Simulation summary

amorphous In-Zn oxide (In:Zn = 2:1), Zn atom (bonded to 4 O; 2.37 Å from the defect) at interstitial H (charge -1; as a hydroxyl; nearest metals Zn at 2.4 Å, Zn at 2.7 Å, Zn at 2.7 Å, In at 2.8 Å and In at 2.9 Å) | r²SCAN (remark: not checked against measurements; a learned potential made the glass; it may ionize in a larger cell; metals trap two of the electrons, and in HSE06 such forms are almost never as stable as charge +1; includes a lasting rearrangement of the glass; without the cell's charged background, about 0.2 eV higher per unit of positive charge; with the core hole its sign may differ) | initial-state Zn 1s binding-energy shift (relative to its element's mean in the defect-free film): 0.26 eV | initial-state Zn 1s binding-energy shift (relative to the same atom without the defect): -0.37 eV
amorphous In-Zn oxide (In:Zn = 1:2), Zn atom (bonded to 4 O; 3.15 Å from the defect) at interstitial H (charge -1; as a hydroxyl; nearest metals Zn at 2.4 Å, Zn at 2.5 Å, Zn at 2.5 Å, Zn at 2.5 Å and In at 3.1 Å) | r²SCAN (remark: not checked against measurements; a learned potential made the glass; it may ionize in a larger cell; metals trap two of the electrons, and in HSE06 such forms are almost never as stable as charge +1; includes a lasting rearrangement of the glass; without the cell's charged background, about 0.2 eV higher per unit of positive charge; with the core hole its sign may differ) | initial-state Zn 1s binding-energy shift (relative to its element's mean in the defect-free film): -0.39 eV | initial-state Zn 1s binding-energy shift (relative to the same atom without the defect): -0.28 eV
amorphous oxide of Ga and Zn in the atomic ratio 1:1, Zn atom (bonded to 4 O; 3.78 Å from the defect) at interstitial H (charge +1; as a hydroxyl; nearest metals Ga at 2.4 Å, Zn at 2.5 Å, Ga at 2.6 Å, Zn at 3.1 Å and Zn at 3.1 Å) | r²SCAN (remark: not checked against measurements; a learned potential made the glass; includes a lasting rearrangement of the glass; without the cell's charged background, about 0.2 eV higher per unit of positive charge; with the core hole its sign may differ) | initial-state Zn 1s binding-energy shift (relative to its element's mean in the defect-free film): -0.41 eV | initial-state Zn 1s binding-energy shift (relative to the same atom without the defect): -0.01 eV
amorphous Ga-Zn oxide (Ga:Zn = 1:2), Zn atom (bonded to 4 O; 3.84 Å from the defect) (the higher in shift of 2 such) at an O vacancy (charge 0; the missing O was bonded to 4 Zn; nearest metals Zn at 1.5 Å, Zn at 1.6 Å, Zn at 1.9 Å, Zn at 2.2 Å and Zn at 3.1 Å) | r²SCAN (remark: not checked against measurements; a learned potential made the glass; with the core hole its sign may differ) | initial-state Zn 1s binding-energy shift (relative to its element's mean in the defect-free film): 0.13 eV | initial-state Zn 1s binding-energy shift (relative to the same atom without the defect): 0.04 eV
amorphous oxide of Ga and Zn in the atomic ratio 2:1, Zn atom (bonded to 4 O and 1 H; to 4 O without the defect; 2.19 Å from the defect) at an O vacancy with one H 2.3 Å away (charge -1; as H on metal; the missing O was bonded to 2 Ga and 1 Zn; the metals nearest to the vacant site are Zn at 1.2 Å, Ga at 1.7 Å, Ga at 2.5 Å, Ga at 3.0 Å and Ga at 3.1 Å) | r²SCAN (remark: not checked against measurements; a learned potential made the glass; metals trap two of the electrons; without the cell's charged background, about 0.2 eV higher per unit of positive charge; with the core hole its sign may differ) | initial-state Zn 1s binding-energy shift (relative to its element's mean in the defect-free film): 0.34 eV | initial-state Zn 1s binding-energy shift (relative to the same atom without the defect): 0.19 eV
amorphous oxide of In and Zn in the atomic ratio 1:5, Zn atom (bonded to 4 O; 2.46 Å from the defect) at interstitial H (charge -1; as a hydroxyl; nearest metals Zn at 2.5 Å, Zn at 2.5 Å, Zn at 2.5 Å, Zn at 2.6 Å and Zn at 3.1 Å) | r²SCAN (remark: not checked against measurements; a learned potential made the glass; it may ionize in a larger cell; metals trap two of the electrons, and in HSE06 such forms are almost never as stable as charge +1; without the cell's charged background, about 0.2 eV higher per unit of positive charge; with the core hole its sign may differ) | initial-state Zn 1s binding-energy shift (relative to its element's mean in the defect-free film): -0.36 eV | initial-state Zn 1s binding-energy shift (relative to the same atom without the defect): -0.49 eV
amorphous Ga-Zn oxide (Ga:Zn = 1:5), Zn atom (bonded to 4 O; 3.79 Å from the defect) at interstitial H (charge -1; as H on metal; nearest metals Zn at 1.7 Å, Ga at 1.8 Å, Zn at 2.2 Å, Zn at 3.0 Å and Zn at 3.1 Å) | r²SCAN (remark: not checked against measurements; a learned potential made the glass; usually not the lowest form at this charge; without the cell's charged background, about 0.2 eV higher per unit of positive charge; with the core hole its sign may differ) | initial-state Zn 1s binding-energy shift (relative to its element's mean in the defect-free film): 0.13 eV | initial-state Zn 1s binding-energy shift (relative to the same atom without the defect): -0.07 eV
amorphous phase of In-Ga-Zn-O with 5:1:6 cation stoichiometry, Zn atom (neighbours O at 1.91, 1.95 and 2.04 Å; H at 1.60 Å; nearest metal In at 2.86 Å; 1.6 Å from the defect) at an O vacancy holding one H (charge -1; as H on metal; the missing O was bonded to 3 In and 1 Zn; nearest metals Zn at 1.7 Å, In at 1.9 Å, In at 2.7 Å, Zn at 3.1 Å and In at 3.2 Å) | r²SCAN (remark: not checked against measurements; a learned potential made the glass; metals trap two of the electrons, and in HSE06 such forms are almost never as stable as charge +1; without the cell's charged background, about 0.2 eV higher per unit of positive charge; with the core hole its sign may differ) | initial-state Zn 1s binding-energy shift (relative to its element's mean in the defect-free film): 0.86 eV | initial-state Zn 1s binding-energy shift (relative to the same atom without the defect): 0.61 eV
amorphous phase of In-Ga-Zn-O with 2:1:3 cation stoichiometry, Zn atom (bonded to 4 O; to 5 O without the defect; 3.41 Å from the defect) at interstitial H (charge -1; as H on metal; nearest metals Zn at 1.5 Å, Zn at 1.8 Å, Zn at 1.9 Å, Zn at 2.9 Å and Zn at 3.4 Å) | r²SCAN (remark: not checked against measurements; a learned potential made the glass; usually not the lowest form at this charge; includes a lasting rearrangement of the glass; without the cell's charged background, about 0.2 eV higher per unit of positive charge; with the core hole its sign may differ) | initial-state Zn 1s binding-energy shift (relative to its element's mean in the defect-free film): 0.29 eV | initial-state Zn 1s binding-energy shift (relative to the same atom without the defect): 0.53 eV
amorphous phase of In-Ga-Zn-O with 1:3:6 cation stoichiometry, Zn atom (with a share of the trapped electrons; neighbours O at 1.94, 2.00 and 2.03 Å; nearest metal Zn at 2.45 Å; 1.77 Å from the defect) at an O vacancy (charge 0; the missing O was bonded to 4 Zn; nearest metals Zn at 1.6 Å, Zn at 1.8 Å, Zn at 1.8 Å, Zn at 2.9 Å and Zn at 3.1 Å) | r²SCAN (remark: not checked against measurements; a learned potential made the glass; with the core hole its sign may differ) | initial-state Zn 1s binding-energy shift (relative to its element's mean in the defect-free film): 0.49 eV | initial-state Zn 1s binding-energy shift (relative to the same atom without the defect): 0.72 eV